Computed values

At the AM05 level, bcc molybdenum (+1.2% uniaxial strain along [001]) shows a DOS near EF (about ±0.2 eV) of 0.616 states/eV per atom, a mean carrier speed at the Fermi energy of 7.995 10⁵ m/s, a total energy per atom referenced to zero strain of 2.884 meV/atom and an applied uniaxial stress (σ > 0 for tension) of 5.063 GPa.
According to TASK, rhombohedral FeRh₄ [No. 166] (at 4 GPa) has a DOS near EF (about ±0.2 eV) of 1.142 states/eV per atom.
According to DFT (r2SCAN), trigonal ordered CaAuAs₀.₅Sb₀.₅ [No. 156] has a DOS near EF (about ±0.2 eV) of 0.069 states/eV per atom.
At the DFT (LDA) level, cubic AgTa [No. 221] (on the lattice of TaRu) shows a DOS near EF (about ±0.2 eV) of 0.690 states/eV per atom and a mean carrier speed at the Fermi energy of 3.832 10⁵ m/s.
At the DFT (PBEsol) level, hexagonal SnTi₄C₂Se [No. 187] (at 20 GPa) shows a DOS near EF (about ±0.2 eV) of 0.362 states/eV per atom.
According to GAM, hexagonal InPd₂Zn [No. 194] (remark: doubtful) has a DOS near EF (about ±0.2 eV) of 0.376 states/eV per atom.
At the r2SCAN+rVV10 level, Zr2InN [P63/mmc] (-0.8% biaxial strain in the (0001) plane) shows a DOS near EF (about ±0.2 eV) of 0.391 states/eV per atom, a total energy per atom referenced to zero strain of 1.738 meV/atom and an average in-plane stress (tensile positive) of -2.081 GPa.
At the DFT (r2SCAN) level, orthorhombic Rh₃ScZr₂ [No. 71] shows a DOS near EF (about ±0.2 eV) of 0.598 states/eV per atom.
According to hybrid DFT (HSE06), La3Si2C2 [I4/mmm] has a DOS near EF (about ±0.2 eV) of 0.563 states/eV per atom.
According to optB88-vdW, tetragonal WGe₂ (tungsten digermanide) [No. 139] (-2.4% biaxial strain in the (110) plane) has a DOS near EF (about ±0.2 eV) of 0.285 states/eV per atom, a mean carrier speed at the Fermi energy of 4.363 10⁵ m/s, a total energy per atom referenced to zero strain of 22.49 meV/atom and an average in-plane stress (tensile positive) of -10.22 GPa.
At the vdW-DF-cx level, Sc2Co2Al [Immm] shows a DOS near EF (about ±0.2 eV) of 0.807 states/eV per atom.
According to WC, tetragonal Pd₅Fe [No. 123] has a DOS near EF (about ±0.2 eV) of 1.269 states/eV per atom, a spin polarization P close to the Fermi level of -21.47 % and a max. atomic spin moment ms of 3.129 μ_B.